According to HSE06 on r2SCAN geometries, an O atom (bonded to 2 In and 2 Zn at 2.04 to 2.26 Å) in amorphous In-Zn oxide (In:Zn = 1:2) (defect-free, quenched sample 2) (remark: such values missed their lab check; a learned potential made the glass) has a ¹⁷O QCC (C_Q) of -2.38 MHz.
According to HSE06 on r2SCAN geometries, an O atom (bonded to 2 In and 1 Ga; 2.77 Å from the defect) at interstitial H (charge -1; as H on metal; nearest metals Ga at 1.8 Å, In at 1.8 Å, Zn at 2.5 Å, In at 2.8 Å and Ga at 2.8 Å) in amorphous indium gallium zinc oxide with an atomic ratio of In:Ga:Zn = 4:2:3 (remark: such values missed their lab check; a learned potential made the glass; usually not the lowest form at this charge) has a ¹⁷O QCC (C_Q) of 6.52 MHz.
According to HSE06 on r2SCAN geometries, an O atom (bonded to 2 In and 2 Zn; 3.78 Å from the defect) at an O vacancy (charge 0; the missing O was bonded to 1 In and 3 Zn; nearest metals In at 1.7 Å, Zn at 1.8 Å, Zn at 1.9 Å, Zn at 2.3 Å and Zn at 3.4 Å) in amorphous In-Zn oxide (In:Zn = 1:3) (remark: such values missed their lab check; a learned potential made the glass) has a ¹⁷O QCC (C_Q) of -1.97 MHz.
At the LAK on r2SCAN geometries level, an O atom (bonded to 2 In and 1 Ga; 3.30 Å from the defect) at interstitial H (charge -1; as a hydroxyl; nearest metals Ga at 2.5 Å, Zn at 2.8 Å, In at 2.9 Å, Ga at 3.0 Å and Zn at 3.3 Å) in amorphous indium gallium zinc oxide with an atomic ratio of In:Ga:Zn = 1:1:2 (remark: such values missed their lab check; a learned potential made the glass; metals trap two of the electrons, and in HSE06 such forms are almost never as stable as charge +1; includes a lasting rearrangement of the glass) shows a ¹⁷O QCC (C_Q) of 5.07 MHz.
At the r²SCAN level, an O atom (bonded to 1 In, 1 Ga and 2 Zn at 1.94 to 2.27 Å) in amorphous InGaZnO₄ with a low mass density of 5.53 g cm⁻³ (non-defective cell, melt-quench realization 4) (remark: such values missed their lab check; a learned potential made the glass) shows a ¹⁷O QCC (C_Q) of -3.95 MHz and an asymmetry ηQ of the quadrupole coupling tensor of 0.41.
According to r2SCAN with semicore states, an O atom (bonded to 2 In and 1 Ga at 1.88 to 2.16 Å) in amorphous In-Ga oxide (In:Ga = 2:1) (defect-free, quenched sample 1) (remark: such values missed their lab check; a learned potential made the glass) has a ¹⁷O QCC (C_Q) of 5.29 MHz.
At the LAK on r2SCAN geometries level, an O atom (bonded to 2 Ga and 1 Zn; 3.34 Å from the defect) at an O vacancy holding one H (charge -1; as H on metal; the missing O was bonded to 3 In and 1 Ga; nearest metals Ga at 2.3 Å, In at 2.3 Å, In at 2.4 Å, In at 2.5 Å and Zn at 3.1 Å) in amorphous indium gallium zinc oxide with an atomic ratio of In:Ga:Zn = 1:2:1 (remark: such values missed their lab check; a learned potential made the glass; it may ionize in a larger cell; metals trap two of the electrons, and in HSE06 such forms are almost never as stable as charge +1; includes a lasting rearrangement of the glass) shows a ¹⁷O QCC (C_Q) of 4.98 MHz.
At the HSE06 on r2SCAN geometries level, an O atom (bonded to 3 Ga at 1.83 to 1.95 Å) in amorphous Ga2O3 (defect-free, quenched sample 2) (remark: such values missed their lab check; a learned potential made the glass) shows a ¹⁷O QCC (C_Q) of 7.00 MHz.
At the r²SCAN level, an O atom (bonded to 2 In and 2 Zn; 2.70 Å from the defect) at an O vacancy (charge 0; the missing O was bonded to 2 In and 1 Zn; nearest metals In at 1.4 Å, In at 2.1 Å, Zn at 2.2 Å, In at 3.2 Å and Zn at 3.3 Å) in amorphous indium gallium zinc oxide with an atomic ratio of In:Ga:Zn = 5:1:3 (remark: such values missed their lab check; a learned potential made the glass) shows a ¹⁷O QCC (C_Q) of 3.28 MHz and an asymmetry ηQ of the quadrupole coupling tensor of 0.87.
At the r2SCAN with semicore states level, an O atom (bonded to 4 In at 2.09 to 2.23 Å) in amorphous In-Zn oxide (In:Zn = 2:1) (defect-free, quenched sample 2) (remark: such values missed their lab check; a learned potential made the glass) shows a ¹⁷O QCC (C_Q) of 1.48 MHz.
According to HSE06 on r2SCAN geometries, an O atom (bonded to 2 In and 1 Zn; 2.81 Å from the defect) at interstitial H (charge +1; as a hydroxyl; nearest metals In at 2.4 Å, In at 2.6 Å, In at 2.8 Å, In at 2.9 Å and In at 3.4 Å) in amorphous indium gallium zinc oxide with an atomic ratio of In:Ga:Zn = 3:1:2 (remark: such values missed their lab check; a learned potential made the glass; the sign means little, as η is near 1) has a ¹⁷O QCC (C_Q) of 3.30 MHz.
At the LAK on r2SCAN geometries level, an O atom (bonded to 2 In and 1 Ga at 1.82 to 2.21 Å) in non-crystalline In-Ga oxide of metal composition In:Ga = 1:1 (non-defective cell, melt-quench realization 2) (remark: such values missed their lab check; a learned potential made the glass) shows a ¹⁷O QCC (C_Q) of 3.75 MHz.